First-principles data

orthorhombic CoPt$_3$ (1 1 0) surface in Pmmm, slab thickness = 8.8 Å | r2SCAN | surface energy 1.68 J/m^2
tetragonal Ni$_2$Y$_3$Zn (1 0 1) surface in P4/mmm, slab thickness = 6.5 Å | PET-OMat-S (machine-learned potential) | surface energy 1.25 J/m^2
tetragonal Hf$_4$IrRu$_3$ (1 0 0) surface in I4/mmm, slab thickness = 6.8 Å | HSE06 (remark: doubtful: it includes the strain energy of another functional's geometry) | surface energy 2.33 J/m^2
half-Heusler AsIrZr (1 1 0) surface, slab thickness = 8.6 Å | r2SCAN+SOC (remark: doubtful: it includes the strain energy of another functional's geometry) | surface energy 1.81 J/m^2